We ran GGA-PBE on NbMoSe2Te2 (P-6m2) (remark: doubtful: the average over energy may be far from the value at the Fermi level itself, and can even change the other way) and found that its average DOS within approximately ±0.2 eV of the Fermi level is 0.813 states/eV per atom.
When NbWSSe3 (P3m1) (-0.5% (0001) biaxial strain) is calculated with r²SCAN+rVV10, the average DOS within approximately ±0.2 eV of the Fermi level is 0.427 states/eV per atom.
When Nb6AlAs (Pm-3) is calculated with PBE+D2, the average DOS within approximately ±0.2 eV of the Fermi level is 1.226 states/eV per atom.
We ran SCAN on Si4C3Ge (Cm) and found that its average DOS within approximately ±0.2 eV of the Fermi level is 0.130 states/eV per atom.
When PtBi2 (P31m) (-4.5% (0001) biaxial strain) is calculated with GGA-PBE (remark: doubtful), the average DOS within approximately ±0.2 eV of the Fermi level is 0.298 states/eV per atom.
When Sc2RuBiO6 (R3) (-0.75% (0001) biaxial strain) is calculated with GGA-PBE, the average DOS within approximately ±0.2 eV of the Fermi level is 0.483 states/eV per atom, the spin polarization around the Fermi energy is -98.52 %, the maximum local spin moment is 0.598 Bohr magnetons, the E_strain is 1.018 meV atom⁻¹ and the average in-plane stress (tensile positive) is -1.645 GPa.
When GeBiInS4 (I-4m2) (at 2 GPa) is calculated with GGA-PBE, the average DOS within approximately ±0.2 eV of the Fermi level is 0.079 states/eV per atom.
When Ti2Au3In3 (Amm2) (at 1.5 GPa) is calculated with GGA-PBEsol, the average DOS within approximately ±0.2 eV of the Fermi level is 0.648 states/eV per atom.
We ran PBE+rVV10L on PbSi4CGe4 (R3m) (at 4 GPa) and found that its average DOS within approximately ±0.2 eV of the Fermi level is 0.243 states/eV per atom.
When PbB2CGe (Ima2) (at 12 GPa) is calculated with GGA-PBEsol, the average DOS within approximately ±0.2 eV of the Fermi level is 0.148 states/eV per atom.
We ran rev-vdW-DF2 on NbReS2Se2 (P-6m2) (+2% uniaxial deformation along [1-100], cell otherwise fixed) and found that its average DOS within approximately ±0.2 eV of the Fermi level is 0.727 states/eV per atom, its E_strain is 3.390 meV atom⁻¹ and its uniaxial stress (tension positive) is 2.812 GPa.
When Nb3Mo3Al2 (Pmm2) (+1.6% [100] uniaxial strain) is calculated with revTPSS, the average DOS within approximately ±0.2 eV of the Fermi level is 0.930 states/eV per atom.